DFT results

Formula & Space group & System & Theory & Result & experiment \\
\hline
Na4CoO4 & P-1 & - & r2SCAN meta-GGA & enthalpy of formation -1.5 eV/atom & - \\
TaNbCo4In2 & P4/mmm & - & r2SCAN meta-GGA & magnetization M 0.0 μB per atom & - \\
Ba2AuSbO3 & I4mm & - & r2SCAN+rVV10 & enthalpy of formation -1.9 eV/atom & - \\
NiMn2ReO6 & P21/c & - & r2SCAN+U & magnetization M 0.0 μB per atom & - \\
GeO2 & Cmmm & - & HSE06 hybrid DFT & calculated smallest valence-to-conduction band separation at the same k-point 2.61 eV; density 5.71 g/cm³; decomposition energy (negative if stable) 217 meV atom⁻¹ & GeO2 (rutile, P42/mnm): band gap 4.68 eV; GeO2 (tetragonal, P42/mnm): density 6.24 g/cm³ \\
LiRhSe2 & P-3m1 & - & DFT (PBEsol) & calculated band gap E_g 0.4 eV & - \\
Na2MnRuO4 & P2/m & - & r2SCAN+U & enthalpy of formation -1.7 eV/atom & - \\
Rh3Zn5 & Pnma & - & r2SCAN+rVV10 & enthalpy of formation -0.4 eV/atom & - \\
CuMgNi3O5 & C2 & - & r2SCAN meta-GGA & density 6.20 g/cm³; decomposition energy (negative if stable) 39 meV atom⁻¹; E_coh 4.80 eV/atom & - \\
KLiGeF6 & F-43m & - & r2SCAN meta-GGA & magnetization M 0.0 μB per atom & - \\
BaSrScOsO6 & F-43m & - & r2SCANh & magnetization M 0.0 μB per atom & - \\
NiCo2FeSe8 & P-1 & double counting: fixed, kelvin: 600 & PBEsol+DMFT at 600 K with a fixed double counting, paramagnetic & DMFT bandgap E_g in the PM phase 0.0 eV; mass renormalisation factor within DMFT 2.1; γ_DMFT per f.u. 49.7 mJ/(mol K²); largest long-time local moment (z component, paramagnetic DMFT) 0.7 Bohr magnetons; maximum instantaneous local moment along a single axis (DMFT) 1.63 Bohr magnetons & - \\
LiMg7Si3P & R3m & - & r2SCAN meta-GGA & magnetization M 0.0 μB per atom & - \\
K3SbSe4 & R3c & - & HSE06 hybrid DFT & calculated smallest valence-to-conduction band separation at the same k-point 2.45 eV & - \\
NiIrB & Fdd2 & - & DFT (PBE) & enthalpy of formation -0.2 eV/atom & - \\
K2SrO4 & P-4m2 & - & the learned potential PET-MAD, at its own relaxed structure and not DFT's & atomic volume predicted by a machine-learning interatomic potential 16.00 A^3/atom; E_f (MLIP) -1.467 eV/atom; energy above competing phases from a machine-learned potential 187 meV atom⁻¹ & - \\